Compound, Symmetry, System, Theory, Remark, Maximum host-atom displacement [Å]
ordered Ge0.375Si0.625, Amm2, "neutral Cu in an interstitial position, 32-atom supercell under +1% (100) biaxial strain ({110} of the parent cubic lattice)", DFT-PBEsol, -, 0.081
Ge3C, R3m, "neutral Ge vacancy (next to 1 C), 28-atom cell", DFT-r2SCAN, -, 0.510
α-quartz germanium(IV) oxide, P3_121, "neutral Ge self-interstitial, periodic cell with 27 atoms", DFT-PBE, -, 2.004
GaAl3N4, Pm, "neutral O interstitial, 32-atom cell", DFT-PBE, -, 0.582
Y2TaNbO8, P2, "neutral O monovacancy (site 4 of 4), periodic cell with 24 atoms", DFT-PBE, -, 0.233
ordered Ge0.1Si0.9, Imm2, "neutral Ge self-interstitial, periodic cell with 30 atoms", DFT-PBEsol, -, 1.458
manganese diboride, P6/mmm, "neutral C in an interstitial position, periodic cell with 24 atoms", DFT-PBE, not the ground state, 0.355
In2GeSiO7, Cm, "neutral Li interstitial, 33-atom cell", DFT-PBEsol, -, 0.313
MgScAlO4, R3m, "neutral Mg self-interstitial, +0.5% biaxial epitaxial strain on (0001) (ordered-phase indexing), 28-atom simulation cell", DFT-PBE, -, 0.437
Na3Cu5O4, Cm, "neutral antisite Cu on the Na sublattice (10-fold site), periodic cell with 24 atoms", DFT-PBEsol, -, 0.395
Sc2CO, P-6m2, "neutral Cu interstitial, 32-atom cell", DFT-PBE, -, 0.165
TiHfCN, R3m, "neutral H interstitial, 28-atom cell", DFT-PBE, -, 0.157
SiO2, C2, "neutral Si interstitial, 24-atom cell", DFT-PBE, -, 1.535
palladium, Fm-3m, "neutral Pd self-interstitial, periodic cell with 27 atoms", DFT-PBE, -, 0.373
ordered Zr0.75Ti0.25N, Pmmm, "neutral H in an interstitial position, periodic cell with 32 atoms", DFT-PBE, -, 0.141
tungstia, P4/mmm, "neutral W self-interstitial, (001)-oriented, in-plane biaxial strain of -1%, supercell size 32 atoms", DFT-PBEsol, -, 0.576
HfZrSiGeO8, I-4m2, "neutral O vacancy (next to 1 Ge), 36-atom cell", DFT-PBEsol, -, 0.419
KMgP, Cmme, "neutral H interstitial, under -4.5% of biaxial strain in the (110) plane (on the ordered crystal's own axes), 24-atom cell", DFT-PBEsol, -, 0.110
CaSc2CO2, I4/mmm, "neutral C vacancy, 30-atom cell", DFT-PBE, -, 0.426
CsCl-type CsBr, Pm-3m, "neutral Li interstitial, 32-atom cell", DFT-PBEsol, -, 0.522
hafnium(IV) sulfide, P6_3mc, "neutral H in an interstitial position, periodic cell with 24 atoms", PBE+D3(BJ), -, 0.101
Ca3GeO, Imma, "neutral Ca vacancy (11-fold site), 30-atom cell", DFT-r2SCAN, -, 0.407
SnCdTe2, R-3m, "neutral Sn self-interstitial, periodic cell with 28 atoms", DFT-PBEsol, -, 0.882
TiSnS4, P-3m1, "neutral H interstitial, under -1.2% of biaxial strain in the (0001) plane, 24-atom cell", PBE+D3(BJ), -, 0.118